Calculated properties

r2SCAN+rVV10 with HSE06 band edges predicts that C2/m NbAs2(20-1) on R-3m CaCN2(01-12), fit 2 (remark: this method failed a lab check: a barrier's change between two metals on one substrate) has an electron barrier of 3.10 eV and a hole barrier of 1.76 eV.
r2SCAN with HSE06 band edges predicts that Er3Si5 on InGaP2(110) (remark: this method failed a lab check: a barrier's change between two contacts on one III–V crystal; this method failed a lab check: a barrier's change between two nitrides or other such compounds on Si or Ge; 4f levels left out) has an electron barrier of 0.518 eV and a hole barrier of 1.22 eV.
r2SCAN+rVV10 with HSE06 band edges predicts that Pm-3m ScPt(110) on Pnma NdGaO3(001) (remark: this method failed a lab check: a barrier's change between two metals on one substrate; 4f levels left out) has an electron barrier of 1.77 eV and a hole barrier of 3.91 eV.
r2SCAN+rVV10 with HSE06 band edges predicts that the titanium aluminide (101)/rubidium chloride (110) interface, lattice match 4 (remark: this method failed a lab check: a barrier's change between two metals on one substrate) has an electron barrier of 1.19 eV and a hole barrier of 5.10 eV.
r2SCAN+rVV10 with HSE06 band edges gives the Nb3Si2(100)/Cu2CdSiSe4(110) interface (remark: this method failed a lab check: a barrier's change between two metals on one substrate) an electron barrier of 0.492 eV and a hole barrier of 1.08 eV.
r2SCAN+rVV10 with HSE06 band edges predicts that the NbIr(110)/hexagonal zinc sulfide (10-10) [4H polytype] interface (remark: this method failed a lab check: a barrier's change between two metals on one substrate) has an electron barrier of 1.41 eV and a hole barrier of 2.03 eV.
r2SCAN+rVV10 with HSE06 band edges predicts that the aluminum(110)/ZrGeTe4(010) interface (remark: this method failed a lab check: a barrier's change between two metals on one substrate) has an electron barrier of 0.562 eV and a hole barrier of 0.0762 eV.
r2SCAN+rVV10 with HSE06 band edges gives the aluminum(111)/strontium zinc oxide (001) interface (remark: this method failed a lab check: a barrier's change between two metals on one substrate) an electron barrier of 0.303 eV and a hole barrier of 3.55 eV.
r2SCAN with HSE06 band edges predicts that gold on boron phosphide (110) (remark: this method failed a lab check: a barrier's change between two contacts on one III–V crystal; this method failed a lab check: a barrier's change between two nitrides or other such compounds on Si or Ge) has an electron barrier of 1.14 eV and a hole barrier of 0.803 eV. Measurements on Au on BP find a Schottky barrier for holes of 0.87 eV (300 K, p-type, atomically clean surface, photoresponse).
r2SCAN+rVV10 with HSE06 band edges predicts that the YZn(111)/scandium aluminate (110) interface, lattice match 3 (remark: this method failed a lab check: a barrier's change between two metals on one substrate) has an electron barrier of 2.75 eV and a hole barrier of 3.78 eV.
r2SCAN+rVV10 with HSE06 band edges gives ML molybdenum disulfide in contact with CuZn(110) (remark: this method failed a lab check: a barrier's change between two contacts, against spectra) an electron barrier of 0.466 eV and a hole barrier of 1.61 eV.
r2SCAN+rVV10 with HSE06 band edges gives monolayer ZrSe2 on Ta(100) (remark: the sheet didn't stay whole; this method failed a lab check: a barrier's change between two contacts, against spectra) an electron barrier of 0.631 eV and a hole barrier of 0.411 eV.